* LuZr2N3 (lutetium zirconium nitride) (Immm, orthorhombic), neutral nitrogen monovacancy: DFT-r2SCAN change in net magnetic moment per vacancy 0.00 μ_B
* BaNiSn3 (I4mm): DFT-r2SCAN meta-GGA (r2SCAN) adsorption energy for *H -0.27 eV, CO adsorption energy using the regularized-restored SCAN (r²SCAN) functional -1.71 eV, r2SCAN adsorption energy of H relative to that of CO 1.44 eV
* DySCl (P2_1/c, monoclinic): G0W0 with the Bethe-Salpeter equation (from r²SCAN) (remark: estimated for the indirect exciton, with the direct one at 4.03 eV; 4f levels left out) calculated Eg^opt (G0W0+BSE) 3.94 eV
* Nb5C2 (niobium carbide) (C2/c, monoclinic): DFT-r2SCAN K0 221 GPa
* AuInTe2 (gold indium telluride) (I-42m, tetragonal): r²SCAN+rVV10 volume per atom 33.4 Å³ per atom
* Ag2HgSnTe2Se2 (P1, triclinic), (203) face: r²SCAN+rVV10 (remark: a learned potential puts a cut that couldn't be used 0.09 J/m² lower) semilocal IP 5.28 eV, CBM depth below vacuum (semi-local functional) 5.12 eV
* MnCr2O4 (manganese chromium oxide) (Fd-3m, cubic): r²SCAN+U largest atom-resolved magnetic moment 4.02 μ_B, saturation magnetization 0.15 T, magnetic energy difference ΔE = E_other − EFM (lowest-energy other order) -25 meV per magnetic atom; vs lab value: saturation moment per atom = 0.171 μB (spinel, 4 K)
* orthorhombic MgGeN2 (Pna2_1, orthorhombic): DFT-r2SCAN energy of the next band above the CBM at the same k-point, relative to the CBM 2.39 eV, closest approach in energy of the top valence band to the next lower band around the VBM 0.01 eV, hole effective mass in the lightest direction 0.48 m_e, largest principal effective mass of holes 3.56 m_e, magnitude of the exchange splitting of the valence band edge 0.00 eV, VB1–VB2 splitting at the VBM 0.09 eV
* Na4TeO5 (P-1, triclinic): r²SCANh magnetization M 0.00 Bohr magnetons per atom
* In4BiAs3 (indium bismuth arsenide) (P-43m, cubic): r²SCAN+rVV10 volume per atom 30.4 Å³ per atom
* CuGeAsSe (Pca21): DFT-r2SCAN volume per atom 21.7 Å³ per atom
* As2SeS2 (R-3m), (10-17) surface: r²SCAN+rVV10 (remark: perhaps lowered by a distortion) surface formation energy 0.20 J/m²
* Zr3TiN4 (zirconium titanium nitride) (Cmmm, orthorhombic): DFT-r2SCAN K0 265 GPa
* CrTeSe4 (P2/m, monoclinic): vdW-DF-cx largest atom-resolved magnetic moment 2.47 μ_B, saturation magnetization 0.19 T, absolute DOS spin polarization at EF 59 %, magnetic energy difference ΔE = E_other − EFM (lowest-energy other order) 12 meV per magnetic atom
* Ti3Zn2N (titanium zinc nitride) (P4_132, cubic): DFT-r2SCAN magnetization M 0.38 Bohr magnetons per atom
* Er(OH)Se (P2_1/m, monoclinic): r²SCAN+rVV10 shear elastic modulus 32 GPa, Young's modulus (Y) 84 GPa
* Y4SbS2 (Cmcm, orthorhombic): DFT-r2SCAN elongation ratio of the Wulff shape 1.04, particle flatness (Wulff model) 1.06, dominant facet family's share of the equilibrium crystal shape (ECS) area 52 %, weighted surface energy of the Wulff shape 0.881 J/m², E_form (5 nm NP) -1.527 eV atom⁻¹, equilibrium morphology sphericity 0.89
* Ag2HgGeTeS3 (Cm, monoclinic), carbon interstitial defect: r²SCAN+rVV10, against HSE06's band edges donor level below the CBM 0.56 eV, depth of the defect's deepest level from the nearer band edge 0.24 eV
* intermetallic MgNiAl4 (Pmma, orthorhombic), (011) face, no spin: DFT-r2SCAN surface formation energy 1.12 J/m²
* intermetallic Hf6FeGa2 (P-62m, hexagonal): DFT-r2SCAN largest atom-resolved magnetic moment 1.31 μ_B, saturation magnetization 0.00 T, absolute DOS spin polarization at EF 0.00 %, magnetic energy difference ΔE = E_other − EFM (lowest-energy other order) -14 meV per magnetic atom
* Ag2In2Se3S (C2), (110) surface: r²SCAN+rVV10 surface formation energy 0.50 J/m²
* Li3Nd3Mo2O12 (lithium neodymium molybdenum oxide) (Ia-3d, cubic): DFT-r2SCAN calculated density 5.75 g/cm3, decomposition energy (negative if stable) 9 meV atom⁻¹
* Ta3Si2 (P4/mbm): DFT-r2SCAN K0 225 GPa
* Sr4CaO5 (strontium calcium oxide) (R-3m, rhombohedral): G0W0 with spin-orbit coupling calculated energy band gap 5.67 eV
* ZnZr8N4 (zinc zirconium nitride) (I4/m, tetragonal): r²SCAN+rVV10 volume per atom 16.1 Å³ per atom
* La3Ni3Sb4 (lanthanum nickel antimonide) (I-43d, cubic): DFT-r2SCAN volume per atom 23.3 Å³ per atom
* intermetallic Sc4CoRu3 (I4/mmm, tetragonal), (114) face: DFT-r2SCAN workfunction 3.99 eV
* intermetallic Ta2Nb6W (P-1, triclinic): DFT-r2SCAN formation energy per atom -0.01 eV atom⁻¹
* YIn7Si8O28 (C2, monoclinic), (100) face: DFT-r2SCAN surface formation energy 1.08 J/m²
* Cd8Al8Sb7AsTe8 (P1, triclinic): HSEsol magnetization M 0.00 Bohr magnetons per atom
* BaAu2GeSe4 (I222, orthorhombic): DFT-HSE06 magnetization M 0.00 Bohr magnetons per atom
* La3Rh7As4 (lanthanum rhodium arsenide) (C2/m, monoclinic), (111) face: DFT-r2SCAN workfunction 3.56 eV